DFT results

| formula | symmetry | system | method | remark | isotropic hf interaction constant a of ⁶⁹Ga [MHz] | Ga-69 dipolar hyperfine constant A_dip (A∥ = A_iso + 2A_dip) [MHz] |
|---|---|---|---|---|---|---|
| beta-Ga2O3 | C2/m | interstitial C, charge +1, spin 1/2, about C1 symmetry, nucleus: Ga with 6 O at 1.93 to 2.08 Å, 3.2 Å from the atom with the most spin | r²SCAN on HSE06 geometries | this charge is never the stable one; the isotropic part lacks core polarization; in a test radical the isotropic part was over 25% off the all-electron value | 172 | 4.88 |
| gallium nitride (GaN) | - | Al–Fe defect pair (AlGa–FeGa), charge 0, spin 5/2, about C1 symmetry, nucleus: Ga with 4 N at 1.94 to 1.96 Å, 3.17 Å from the atom with the most spin | r²SCAN on HSE06 geometries | the isotropic part lacks core polarization; in a test radical the isotropic part was over 25% off the all-electron value | 7.27 | 0.99 |
| gallium arsenide (GaAs) | - | Sn–H defect pair (Sn_Ga–H_i), charge +1, spin 1/2, about C3v symmetry, nucleus: Ga with 4 As at 2.45 to 2.47 Å, 6.91 Å from the atom with the most spin, mean of 3 alike | PBEsol on HSE06 geometries | this charge is never the stable one; the isotropic part lacks core polarization | 12.9 | 0.61 |